PrVO4 (I41/amd); r2SCAN; static dielectric constant: 10.5
NaCr3O8 (C2/m); r2SCAN+U and HSE06; static dielectric constant: 7.5
Sr4P2Te (Fd-3m); r2SCAN and r2SCAN+rVV10; static dielectric constant: 8.5
Ba2Sc2(B2O5)(BO3)2 (C2/c); r2SCAN; static dielectric constant: 12.0
Gd5O4(SeO3)2Br3 (C2/m); r2SCAN and HSE06; static dielectric constant: 18.4
SrYCuS3 (Cmcm); r2SCAN; static dielectric constant: 14.3
ZrP2S6 (Fdd2); r2SCAN and r2SCAN+rVV10; static dielectric constant: 8.0
ordered GaSb0.5P0.5 (P-4m2); r2SCAN and r2SCAN+rVV10; static dielectric constant: 14.2